Calculated properties

Task: estimate the HSE06//r2SCAN+rVV10 result for hydroxylated m-ZrO2(001) (7.5 bridging OH/nm²) after adsorption of 0.9 HF/nm² (1.07 nm² cell).
Answer: highest occupied level of the slab's upper half (relative to vacuum) -7.90 eV and lowest unoccupied level of the slab's upper half (relative to vacuum) -2.41 eV

Task: estimate the rev-vdW-DF2//r2SCAN+rVV10 result for MoCl5 on a free-standing WSe2 monolayer (coverage 0.66 per nm², intact) (remark: not checked against measurements; the gap nearly closes, so it's sensitive to the cell and method).
Answer: adsorption energy (negative if bound) -0.54 eV

Q: What does RPBE ΔSCF on r2SCAN+rVV10 geometries give for a C atom (bonded to 3 H and N; one of 3 alike) of intact adsorbed AlH3(NMe3) on clean (111) surface of rhodium (coverage 1.01 per nm²) (remark: its lab check passed, but had no case like this; partly dissociated, with a bond stretched by over 18%; the hole is probably overscreened in this small cell; a charge-transfer final state, so the main line may lie higher)?
A: The core-level C 1s binding energy (from the Fermi level, calibrated to one measured line) is 287.47 eV.

Task: estimate the PBEsol on HSE06 geometries result for an Os_In center in bixbyite In2O3 (charge +1, spin 1, on the In site with 6 O at a mean 2.18 Å, about Ci symmetry, nucleus: In with 6 O at 2.12 to 2.29 Å, 3.35 Å from the atom with the most spin, mean of 2 alike) (remark: the sign means little, as η is near 1).
Answer: quadrupole coupling eQVzz/h of ¹¹⁵In 127 MHz

Q: What does harmonic transition-state theory on rev-vdW-DF2 give for the formation of 2 NH2* from N2H4* on Mo(110) at a precoverage of 1.1 C6H6 nm⁻² (1.75 nm² cell) (remark: this method missed its lab check on clean surfaces' barriers)?
A: The log10 of the forward rate constant in s⁻¹ (200 °C) is 9.8, the log10 of the forward rate constant in s⁻¹ (300 °C) is 10.5, the log10 of the forward rate constant in s⁻¹ (400 °C) is 10.9 and the log10 of the backward rate constant in s⁻¹ (300 °C, per site at unit coverages) is -14.4.

Q: What does r2SCAN molecular dynamics give for the Si primary knock-on atom (PKA) in SiC [P63mc] (4H polytype, on one of the polytype's inequivalent sites, bonded to 4 C, 192-atom cell at 0 K, kicked about 3° off [000-1], 68° from pointing at a bonded neighbour, on a line that passes 0.2 Å from the C atom 3.1 Å ahead, one trajectory after a recoil of 88.7 eV)?
A: The number of vacant C sites left is 0.00, the number of vacant Si sites left is 1, the number of atoms left out of place (interstitial, shifted or on another element's site) is 5, the number of atoms that took a like atom's site is 2 and the final distance of the struck atom from its site is 5.1 Å.

Task: estimate the r2SCAN-D4//ωB97X-D3(BJ) result for the gas-phase reaction of WO2Cl2 with (CH3)3CNH2 giving WO2((CH3)3CNH)Cl and HCl (remark: the same calculation in ωB97M-V missed its lab check on activation energies).
Answer: activation enthalpy at 298 K (from separated reactants, singlet path) 22.5 kJ/mol

Task: estimate the HSE result for a missing Si atom close to the Al2O3/Si(001) heterointerface (8.6 Å into the Si from interface 1, the upper (001) face of Si against Al2O3, at a site bonded to 4 Si) (remark: one site in one model).
Answer: net spin moment (charge state 0) 0.00 μB and shortest distance across the vacancy, Si-Si (charge state 0) 2.85 Å

Task: estimate the GGA-PBEsol result for a 4-atom Cu cluster on Si(100)-(2×1), with one NH2 and one H on each dimer, and every NH2 on the same side of the row (lowest form found, unreacted with the surface) (remark: the same calculation in r2SCAN+rVV10 missed its lab check; an atom lies within the surface; includes a change of depth between the clusters; rests on an intact structure that is metastable against reacting with the surface).
Answer: energy to split into adsorbed clusters of 2 and 2 atoms 0.92 eV

Q: What does RPBE//rev-vdW-DF2 give for the reaction Hf(cyclo[CCHCHCHCH])(NH)* → Hf(cyclo[CCHCHCHCH])* + NH* on Hf/N-terminated HfN(100) (remark: this method puts whole depositions too far uphill)?
A: The reaction energy (each species adsorbed separately) is 1.80 eV.

Q: What does HSE give for an interfacial N dangling bond backed by three Ga, with F added, in SiO2 on the polar faces of GaN (1.1 Å into the GaN from interface 2, the N face, (000-1), of GaN against SiO2) (remark: one site in one model)?
A: The net spin moment (charge state +2) is 0.00 μB, the length of the F atom's shortest bond, to N (charge state +2) is 1.457 Å and the intrinsic atomic orbital (IAO) charge of the F atom (charge state +2) is -0.22 e.

Task: estimate the PBEsol ΔSCF on HSE06 geometries result for a C atom (bonded to 3 Si at 1.78 Å; 2.0 Å from the defect's centre; 3.2 Å into the 4H-SiC from the interface at the C face (000-1) of 4H-SiC) at a Si vacancy (charge -3; spin moment 1 μB; 3.8 Å into the 4H-SiC from the interface at the C face (000-1) of 4H-SiC) in a stack of 4H-SiC/SiO2 heterostructure formed on the polar faces (remark: atoms' shifts narrowly missed their lab check; one small model of the interface).
Answer: initial-state part of the C 1s shift (relative to the mean line inside the 4H-SiC without the defect) -2.54 eV and final-state (screening) part of the C 1s shift (relative to the mean line inside the 4H-SiC without the defect) -0.30 eV

Task: estimate the RPBE//r2SCAN+rVV10 result for the removal of one surface atom as InCl(g) on Cl-covered InP(110) at a coverage of 5.4 Cl atoms/nm², starting from the clean surface (1.47 nm² cell) (remark: not checked against measurements; a rebuilt layer, which a real surface needn't reach; an upper bound).
Answer: removal energy (at the easiest site found, with any ligands taken from the surface) 1.64 eV

Q: What does r2SCAN-D4/SMD//B3LYP-D4 give for the aqueous cleavage of the Si-O bond of SiF-O at a corner of the prism Si6O9, on the edge between its two triangles, whose other corners bear H (a cluster model of SiO2) by water (helped by H3PO4) (3 further explicit waters, etchant at 1 mol/L, associative path) (remark: this method missed its lab check)?
A: The Gibbs energy of the reactant complex relative to the separated reactants (25 °C) is 26.7 kJ/mol, the Gibbs energy of the first transition state relative to the separated reactants (Si-O forms, 25 °C) is 51.6 kJ/mol, the Gibbs energy of the first intermediate relative to the separated reactants (adduct, 25 °C) is 44.3 kJ/mol, the Gibbs energy of the second transition state relative to the separated reactants (H transfer, 25 °C) is 44.8 kJ/mol, the Gibbs energy of the second intermediate relative to the separated reactants (adduct, 25 °C) is 37.7 kJ/mol and the Gibbs energy of the third transition state relative to the separated reactants (Si-O breaks and 2 H transfers, 25 °C) is 59.2 kJ/mol.

Q: What does RPBE//rev-vdW-DF2 give for SiHI2 on the Si-terminated tetragonal WSi2(112) surface at an initial F coverage of 14.5 atoms/nm² (1.24 nm² cell) (remark: the same calculation in rev-vdW-DF2 missed its lab check on clean surfaces; the surface itself rearranges; the layer rearranges into a higher form than its reference, and a lower one may exist; an adsorbed state may be short-lived; the layer has a lower arrangement that the search missed; may include a further rebuilding of the surface)?
A: The change in adsorption energy from the clean surface (positive if weaker) is 1.55 eV.

Task: estimate the ωB97M-V/SMD//B3LYP-D4 result for Si–Si scission by HF(aq) in SiF3-SiF3 (Si cluster model) (3 further explicit waters, etchant at 1 mol/L, associative path) (remark: this method missed its lab check; no saddle was found, so a constrained structure stands in for it).
Answer: electronic energy of the second transition state relative to the separated reactants (Si-Si breaks) -30.5 kJ/mol

Task: estimate the GGA-PBEsol result for CoPtO2 [R-3m] (delafossite structure, in shear on (0001) along [01-10], other stresses relaxed).
Answer: true shear stress (at 1.4% shear strain) 1.16 GPa, true shear stress (at 3.5% shear strain) 2.91 GPa, true shear stress (at 7% shear strain) 5.84 GPa, true shear stress (at 10.5% shear strain) 8.85 GPa, true shear stress (at 14% shear strain) 11.9 GPa and true shear stress (at 17.5% shear strain) 15.2 GPa

Q: What does GGA-PBEsol give for a single Rh atom adsorbed at an A-type, square-microfaceted step of Hf(0001) (remark: the same calculation in r2SCAN+rVV10 missed its lab check on barriers)?
A: The hopping barrier on the upper terrace is 0.430 eV, the hopping barrier along the step's foot is 0.742 eV, the barrier for descending the step by a hop, from its upper edge is 0.840 eV, the Ehrlich-Schwoebel barrier by a hop (descent saddle less terrace saddle) is 0.382 eV, the barrier for descending the step by exchange, from its upper edge is 0.697 eV and the Ehrlich-Schwoebel barrier by exchange (descent saddle less terrace saddle) is 0.239 eV.

Q: What does PBEsol + defect scattering theory give for an added Mo atom in Mo3Si [Pm-3n] (having taken the site of one Si, which it pushed off) (remark: not checked against measurements; less reliable, as a host atom has left its site)?
A: The residual resistivity in the dilute limit is 49.2 μΩ cm per at.%.

Q: What does PBEsol on HSE06 geometries give for F on N's site next to Mn on Ga's site in wurtzite GaN [P63mc] (charge -1, spin 5/2, about C1 symmetry, nucleus: N with 3 Ga at 1.89 to 1.92 Å and 1 Mn at 2.09 Å, 2.09 Å from the atom with the most spin)?
A: The isotropic ¹⁴N hyperfine coupling a is 1.96 MHz, the axial ¹⁴N hyperfine coupling b (A∥ = a + 2b) is 0.51 MHz, the quadrupole coupling eQVzz/h of ¹⁴N is -1.38 MHz and the net spin on the atom (in its Voronoi cell) is 0.090 electrons.

Q: What does HSE06-D3(BJ)//r2SCAN+rVV10 with a ωB97M-V cluster correction give for the etch step (*Ge)SiCl3 + H(g) → *Ge• + SiHCl3(g) (H• breaking the last Si-Ge back bond, from the Si side) on H-terminated Ge(111) with one H per top-layer Ge atom (1.25 nm² cell) (remark: r2SCAN+rVV10 missed its lab check on barriers; no saddle was found; semilocal DFT tends to lower or remove radicals' barriers)?
A: The overall barrier (largest rise from any state to a later one, desorption included) is 0.43 eV.

Task: estimate the r²SCAN result for interstitial Rh in amorphous BN with sp²-hybridized bonding (charge 0, mean over cells' lowest sites) (remark: this method missed its lab check; the glass is a bond-switching model; the guest binds to a flaw of the glass in some cells).
Answer: distance from Rh to its nearest atom 1.99 Å

Q: What does PBEsol on r2SCAN geometries give for vacancy-mediated migration of Ni in Nb4N3 [I4/mmm] (on Nb's site, paired with a vacancy of Nb) (remark: the same calculation in r2SCAN missed its lab check; a lower path may be missing)?
A: The activation energy of diffusion at a fixed vacancy concentration is 3.04 eV.

Task: estimate the LAK on r2SCAN geometries result for a Ga atom (bonded to 5 O; 3.58 Å from the defect) at an O vacancy holding two H (charge 0; as two H on metals; the missing O was bonded to 1 In, 1 Ga and 1 Zn; nearest metals Ga at 1.7 Å, Zn at 2.1 Å, In at 2.3 Å, Ga at 3.3 Å and Ga at 3.7 Å) in amorphous 1:4:1 indium-gallium-zinc oxide (remark: such values missed their lab check; a learned potential made the glass).
Answer: quadrupole coupling C_Q of ⁷¹Ga 14.9 MHz

Q: What does r²SCAN give for the Cl_S–H_i pair in molybdenite (MoS2) [P63/mmc] (2H polytype, at the measured lattice, charge -1, Cs symmetry, local vibrational mode: the 4th highest of 4, mostly of atoms other than the defect's H, in a phonon gap) (remark: its lab check passed, but had no case like this)?
A: The harmonic wavenumber is 263 cm-1 and the harmonic wavenumber (³⁷Cl in place of ³⁵Cl at a Cl 2.08 Å from the defect's H) is 259 cm-1.

Task: estimate the GGA-PBEsol result for the band of the antisymmetric C-H stretch of CH3 bonded to Si (4 modes per cell) at the reacting site after the step O-H* + SiMe3(OMe) → O-SiMe2(OMe)* + CH4 on (101) surface of α-cristobalite SiO2 with 4.9 Q³ silanols/nm² (1.6 nm² cell) (remark: not checked against measurements; the product may have lower forms).
Answer: infrared intensity (per cell, field normal to the surface) 3.6 km/mol

Task: estimate the rev-vdW-DF2 result for Al(CH3)3* on F-precovered Al-terminated γ-TiAl(110) (17.5 F per nm²) (1.37 nm² cell) (remark: the surface itself rearranges; an adsorbed state may be short-lived; the layer has a lower arrangement that the search missed; the search may have missed a lower arrangement of the layer; may include a further rebuilding of the surface).
Answer: net Bader charge on the adsorbate 0.05 e, work function change on adsorption 0.71 eV and highest harmonic wavenumber of the adsorbate 2997 cm-1

Q: What does r²SCAN give for an O atom (bonded to 1 In, 1 Ga and 1 Zn; 3.81 Å from the defect) at interstitial H (charge -1; as a hydroxyl; nearest metals In at 2.4 Å, Zn at 2.4 Å, In at 2.5 Å, Ga at 2.6 Å and In at 3.1 Å) in amorphous In-Ga-Zn oxide (In:Ga:Zn = 3:2:1) (remark: such values missed their lab check; a learned potential made the glass; metals trap two of the electrons, and in HSE06 such forms are almost never as stable as charge +1)?
A: The quadrupole coupling C_Q of ¹⁷O is 5.33 MHz and the field-gradient asymmetry η is 0.26.

Q: What does binary-encounter-Bethe (BEB) theory on G0W0 levels//ωB97X-D3(BJ) give for gaseous CF3CN (name: trifluoroacetonitrile) (remark: this method missed its lab check)?
A: The peak total electron-impact ionization cross section is 7.65 Å².

Task: estimate the harmonic transition-state theory on optB88-vdW//rev-vdW-DF2 result for the surface reaction HCO* → CH* + O* on aluminum-terminated D023-ZrAl3(110) (remark: the same calculation in rev-vdW-DF2 missed its lab check on barriers).
Answer: log10 of the forward rate constant in s⁻¹ (200 °C) 11.2, log10 of the forward rate constant in s⁻¹ (300 °C) 11.6, log10 of the forward rate constant in s⁻¹ (400 °C) 11.9 and log10 of the backward rate constant in s⁻¹ (300 °C, per site at unit coverages) -7.4

Task: estimate the r2SCAN on HSE06 geometries result for Li on Mg's site next to N on O's site in MgO [Fm-3m] (charge +1, spin 1/2, about C1 symmetry, nucleus: O with 6 Mg at 2.09 to 2.16 Å, 2.77 Å from the atom with the most spin) (remark: this charge is never the stable one).
Answer: net spin on the atom (in its Voronoi cell) 0.021 electrons

Q: What does a mean-field microkinetic model on rev-vdW-DF2 (worse than guessing on published processes) give for thermal ALD of Ru on Ru(10-11) from Ru(C2H5)Cp(CO)2, then O3, then H2 (doses: 10 Pa for 2 s then 100 Pa for 10 s then 100 Pa for 10 s, with 5 s purges) (remark: this model missed its lab check; the model has no sink for the precursor's carbon, so any that stays limits growth; no sign that the precursor is stable; saturation is unsure, as dense layers rebuild the surface; rests on which adsorbates are assumed to crowd each other; the precursor may go on decomposing, so the real window may end far lower; the film may be impure)?
A: The highest temperature of the ALD window (scanned from 50 to 400 °C) is 400 °C.